{"compound": "NH2- and NH-covered beta-phase Si3N4(10-10) (4.5 and 4.5 per nm², respectively)", "system": "surface N atom (bonded to 2 H, and to O of the adsorbate; donating an H bond to N; 0.3 Å above the adsorbate-free surface's top heavy atom) beside reacted O2 (split into O (on Si) and H2NO (with NH2 from the slab, with no bond to the surface)), coverage 0.76 per nm²", "method": "HSE06 ΔSCF on r2SCAN+rVV10 geometries", "remark": "its lab check passed, but had no case like this; other products may be lower; less sure, as electrons probably drifted into a level that the hole pulls down", "binding energy E_b of the nitrogen 1s level with respect to the vacuum level of the surface without adsorbates (calibrated to one measured line) [eV]": 405.69, "N 1s core-level shift with respect to the substrate line [eV]": 4.29}
{"compound": "hydroxylated (-111) surface of monoclinic HfO2 (2.3 terminal OH/nm², 2.3 bridging OH/nm², 2.3 H2O/nm²)", "system": "N atom (in C6H19HfN3; bonded to 2 C and Hf) of reacted Hf(NMe2)4 (split into C6H19HfN3 (with H from the slab, on Hf and O) and C2H7N (with H from the slab, with no bond to the surface)), coverage 0.76 per nm²", "method": "r2SCAN ΔSCF on r2SCAN+rVV10 geometries", "remark": "its lab check passed, but had no case like this; other products may be lower", "binding energy E_b of the nitrogen 1s level with respect to the vacuum level of the surface without adsorbates (calibrated to one measured line) [eV]": 402.43}
{"compound": "adsorbate-free Ir(111)", "system": "N atom (in a molecule with no bond to the surface; bonded to 2 C and Si) of intact adsorbed SiH3(NiPr2), coverage 0.98 per nm²", "method": "RPBE ΔSCF on r2SCAN+rVV10 geometries", "remark": "its lab check passed, but had no case like this; at best metastable, as a reacted form is lower", "N 1s binding energy (referenced to the Fermi level, calibrated to one measured line) [eV]": 397.45}
{"compound": "θ-TaN(0001), with a full layer of NH in the places of the next N", "system": "N atom (in Cl3H2NTa; bonded to 2 H and Ta; accepting an H bond from N) of the adsorbed product of the step N-TaCl4* + NH2 → N-TaCl3(NH2)* + Cl (earlier: TaCl5 binds at N-H and loses Cl as HCl), coverage 1.12 per nm²", "method": "RPBE ΔSCF on r2SCAN+rVV10 geometries", "remark": "its lab check passed, but had no case like this; an idealized termination; the slab is probably too thin, so it may be 0.4 eV off; the product may have lower forms", "N 1s binding energy (referenced to the Fermi level, calibrated to one measured line) [eV]": 397.93, "N 1s core-level shift with respect to the substrate line [eV]": -0.09}
{"compound": "hydroxylated α-cristobalite SiO2(101) (single silanols, 4.9 OH/nm²)", "system": "N atom (in a molecule with no bond to the surface; bonded to H and 2 C; accepting an H bond from O, donating an H bond to O) of intact adsorbed HNEtMe, coverage 0.61 per nm²", "method": "PBEsol ΔSCF on r2SCAN+rVV10 geometries", "remark": "its lab check passed, but had no case like this; at best metastable, as a reacted form is lower", "binding energy E_b of the nitrogen 1s level with respect to the vacuum level of the surface without adsorbates (calibrated to one measured line) [eV]": 405.50}
{"compound": "Ru(0001)-(2×2) with 0.25 ML of O in hcp sites", "system": "N atom (bonded to 2 C and Hf; one of 2 alike) of intact adsorbed Hf(NEtMe)4, coverage 0.57 per nm²", "method": "RPBE ΔSCF on r2SCAN+rVV10 geometries", "remark": "its lab check passed, but had no case like this", "N 1s binding energy (referenced to the Fermi level, calibrated to one measured line) [eV]": 397.88}
{"compound": "TiN(111) with a complete NH monolayer at the would-be N positions", "system": "N atom (in C6H18N3Ti; bonded to 2 H and Ti) of the adsorbed product of the step N-Ti(NEtMe)3* + NH3 → N-Ti(NH2)(NEtMe)2* + HNEtMe (earlier: Ti(NEtMe)4 binds at N-H and loses NEtMe as HNEtMe), coverage 1.08 per nm²", "method": "RPBE ΔSCF on r2SCAN+rVV10 geometries", "remark": "its lab check passed, but had no case like this; an idealized termination; the product may have lower forms; the hole is probably overscreened in this small cell", "N 1s binding energy (referenced to the Fermi level, calibrated to one measured line) [eV]": 397.58, "N 1s core-level shift with respect to the substrate line [eV]": 0.36}